{"formula": "ScIn2AlN4", "sg": "R-3m", "case": "neutral Al-on-In antisite, 32-atom cell", "xc": "vdW-DF", "calculated widest gap near the Fermi level [eV]": 1.767, "calculated gap between filled and empty levels [eV]": 1.767}
{"formula": "Ni9Ga3B2C", "sg": "P-3m1", "xc": "r2SCAN+rVV10", "density of states within about 0.4 eV of the Fermi level [states/eV per atom]": 0.525}
{"formula": "orthorhombic intermetallic Pd₅AgAu₂", "sg": "Cmmm", "xc": "OFR2", "density of states within about 0.4 eV of the Fermi level [states/eV per atom]": 1.157}
{"formula": "(1 0 0) orthorhombic intermetallic Ti₂Ta₂Zn surface", "sg": "Fmmm", "case": "6.9 Å thick film", "xc": "DFT-LDA", "work function [eV]": 3.5}
{"formula": "rhombohedral magnesium scandium tungsten oxide (Mg₂ScWO₆)", "sg": "R3", "case": "Li on the Mg site (Li_{Mg}) (site 2 of 2), 1 of 8 replaced", "xc": "DFT (r2SCAN)", "density of states within about 0.4 eV of the Fermi level [states/eV per atom]": 0.495}
{"formula": "cubic intermetallic TaFe", "sg": "Pm3̄m", "xc": "DFT-LDA", "volume [Å³/atom]": 13}
{"formula": "Hf3TiC2N2", "sg": "C2/m", "xc": "DFT (r2SCAN)", "density of states within about 0.4 eV of the Fermi level [states/eV per atom]": 0.252}
{"formula": "orthorhombic intermetallic MoNi₅", "sg": "Cmmm", "case": "Pd on the Ni site (Pd_{Ni}) (site 3 of 3), 1 of 30 replaced", "xc": "DFT (r2SCAN)", "lattice constant a [Å]": 3.573, "lattice constant b [Å]": 10.61, "lattice constant c [Å]": 3.590, "mean distance from the doped site to its 12 nearest neighbours [Å]": 2.569, "change in volume per atom [%]": 1.206}
{"formula": "orthorhombic potassium silver antimonide (K₂AgSb)", "sg": "Cmcm", "case": "Se on the Sb site (Se_{Sb}), doped with 12.5% selenium", "xc": "r2SCAN50", "calculated widest gap near the Fermi level [eV]": 1.634, "largest spin moment on one atom [μB]": 0.060}
{"formula": "(101̄0) rhombohedral intermetallic MgY₄Zn₂Al surface", "sg": "R3̄m", "case": "7.3 Å thick film", "xc": "HSEsol", "work function [eV]": 3.4}
{"formula": "tetragonal intermetallic Pt₃AgZn₂", "sg": "P4/mmm", "case": "neutral vacancy on the Zn sublattice (V_{Zn}), 24-atom cell, μi = μi(pure element)", "xc": "DFT (PBEsol)", "defect formation energy [eV]": 2.3}
{"formula": "Ta2W2C3Si", "sg": "C2/m", "xc": "DFT (PBEsol)", "density of states within about 0.2 eV of the Fermi level [states/eV per atom]": 0.391, "shear modulus (Hill average) [GPa]": 75.27, "Young's modulus (Hill average) [GPa]": 201.3, "Poisson's ratio (Hill average)": 0.337, "longitudinal speed of sound in a polycrystal [km/s]": 4.749, "transverse speed of sound in a polycrystal [km/s]": 2.353}
{"formula": "monoclinic intermetallic La₂NiAu₂", "sg": "C2/m", "xc": "DFT (PBEsol)", "lowest optical phonon at the zone centre (negative if imaginary) [cm⁻¹]": 35.37}
{"formula": "rhombohedral CsClF₆", "sg": "R3̄", "xc": "B1WC", "calculated band gap [eV]": 4.8}
{"formula": "tetragonal zirconium cobalt phosphide (ZrCo₂P₂)", "sg": "I4/mmm", "xc": "hybrid DFT (HSE06)", "net moment [μB/atom]": 0.3}
{"formula": "rhombohedral aluminum nitride", "sg": "R3m", "case": "neutral vacancy on the N sublattice (V_{N}) (site 1 of 5), 70-site supercell", "xc": "DFT (r2SCAN)", "calculated widest gap near the Fermi level [eV]": 2.992, "calculated gap between filled and empty levels [eV]": 0.620, "experimental value": "undoped AlN (hexagonal): band gap = 6.2 eV (300 K, direct)"}
{"formula": "quicklime", "case": "H on the O site (H_{O}), 1 of 27 replaced", "xc": "rev-vdW-DF2", "remark": "doubtful: it includes the strain energy of another functional's geometry", "substitution energy [eV]": 6.4}
{"formula": "(1 1 0) monoclinic scandium niobate surface", "sg": "C2/m", "case": "11.1 Å thick film", "xc": "HSE12s", "remark": "doubtful: it includes the strain energy of another functional's geometry", "surface energy [J/m2]": 0.8}
{"formula": "tetragonal intermetallic CoPtNi₆", "sg": "P4/mmm", "case": "neutral antisite Pt on the Ni sublattice (Pt_{Ni}) (next to 4 Co and 8 Ni), 32-atom cell, μi = μi(pure element)", "xc": "PET-OMat-S (machine-learned potential)", "defect formation energy [eV]": -0.2}
{"formula": "trigonal titanium lead oxide (Ti₆Pb₂O)", "sg": "P3̄m1", "case": "(101̄0) slab, 5.1 Å thick film", "xc": "DFT (r2SCAN)", "mean distance to the nearest neighbour [Å]": 2.273, "distance between the film's outermost nuclei [Å]": 3.752, "shortest distance between two atoms [Å]": 2.011}
{"formula": "thortveitite-type scandium disilicate", "xc": "hybrid DFT (HSE06)", "calculated widest gap near the Fermi level [eV]": 6.365, "calculated gap between filled and empty levels [eV]": 6.365}
{"formula": "(1 1 0) tetragonal intermetallic Ca₅Ag surface", "sg": "P4/mmm", "case": "8.0 Å thick film", "xc": "DFT (r2SCAN)", "work function [eV]": 2.8}
{"formula": "hexagonal intermetallic SrPtZn", "sg": "P6₃/mmc", "case": "In on the Zn site (In_{Zn}), 1 of 8 replaced", "xc": "rSCAN", "remark": "doubtful", "density of states within about 0.4 eV of the Fermi level [states/eV per atom]": 0.356}
{"formula": "Fe4CoPtNi2", "sg": "Pmm2", "case": "Cu substituting for Fe (next to 4 Co, 4 Fe, 2 Ni and 2 Pt), 1 in 16", "xc": "DFT (PBEsol)", "remark": "doubtful: it relaxed to a cell whose proportions differ from the given one's by over 8%", "substitution energy [eV]": 0.2}
{"formula": "triclinic TlMo₂O₂Cl₇", "sg": "P1̄", "xc": "CAM-B3LYP", "calculated gap between filled and empty levels [eV]": 5.637, "largest spin moment on one atom [μB]": 0.879}
{"formula": "tetragonal cesium cobalt sulfide (CsCo₂S₂)", "sg": "I4/mmm", "case": "(1 0 1) slab, 10.7 Å thick film", "xc": "DFT (PBEsol)", "calculated band gap [eV]": 0.0}
{"formula": "rhombohedral FrBe₂BO₃F₂", "sg": "R32", "xc": "DFT (r2SCAN)", "lattice constant a [Å]": 4.464, "lattice constant c [Å]": 22.02}
{"formula": "rhombohedral hafnium vanadium nitride (Hf₃VN₄)", "sg": "R3̄m", "xc": "r2SCAN+rVV10", "density of states within about 0.4 eV of the Fermi level [states/eV per atom]": 0.410}
{"formula": "rhombohedral nickel zirconium fluoride (NiZrF₆)", "sg": "R3̄", "case": "neutral vacancy on the Ni sublattice (V_{Ni}), 32-atom cell, μi = μi(pure element)", "xc": "DFT (r2SCAN)", "remark": "doubtful: two programs disagree under PBEsol", "defect formation energy [eV]": 8.0}
{"formula": "cubic sodium lithium antimonide (NaLi₂Sb)", "sg": "Fm3̄m", "case": "(1 1 0) slab, 21.5 Å thick film", "xc": "HISS+SOC", "electron affinity [eV]": 2.5}
{"formula": "cubic lanthanum lutetium aluminum oxide (La₃LuAl₄O₁₂)", "sg": "Im3̄m", "xc": "DFT (PBEsol)", "mean electronic relative permittivity": 4.835, "long-wavelength refractive index (mean over directions)": 2.199, "birefringence (extraordinary less ordinary index)": 0.000}
{"formula": "rhombohedral SnGe₁₂Si", "sg": "R3m", "case": "neutral vacancy on the Ge sublattice (V_{Ge}) (site 9 of 12), 42-site supercell", "xc": "hybrid DFT (HSE06)", "calculated gap between filled and empty levels [eV]": 0.000}